Calculated properties

1. nitrogen vacancy near the Al$_2$O$_3$/GaN(0001) interface, 1.5 Å into GaN from interface 1, Ga-polarity (0001) face of GaN touching Al$_2$O$_3$, 4 bonds to Ga: DFT-HSE06 (remark: one site in one model; a metastable level; this method missed its lab check) transition level above valence band of GaN (0/-1) 2.74 eV, transition level below conduction band of GaN (0/-1) 0.47 eV, transition level above valence band of amorphous Al2O3 (0/-1) 3.15 eV, transition level below conduction band of amorphous Al2O3 (0/-1) 2.29 eV
2. vacant O site near the interface of SiO$_2$ on both polar faces of GaN, 1.2 Å deep in a-SiO$_2$ on Ga-face GaN (0001), interface 1, 1 Ga + 1 Si neighbours: TASK (remark: one site in one model; a metastable level in HSE06; the same calculation in HSE06 missed its lab check) transition level above valence band of GaN (+2/+1) 1.99 eV, transition level above valence band of GaN (+1/0) 1.45 eV
3. vacant N site near the interface of Si$_3$N$_4$ on both polar faces of GaN, 1.4 Å into GaN from interface 1, Ga-polarity (0001) face of GaN touching Si$_3$N$_4$, 4 bonds to Ga: TASK (remark: one site in one model; a metastable level in HSE06; the same calculation in HSE06 missed its lab check) transition level above valence band of GaN (+3/+2) 0.04 eV
4. an N vacancy near the interface of pseudomorphic Al0.25Ga0.75N on GaN(0001), 6.2 Å into the GaN from interface 2, the N face, (000-1), of GaN against Al0.25Ga0.75N, at a site bonded to 4 Ga: TASK (remark: one site in one model; the same calculation in HSE06 missed its lab check) transition level above valence band of GaN (+1/0) 2.69 eV, transition level above valence band of GaN (0/-1) 2.72 eV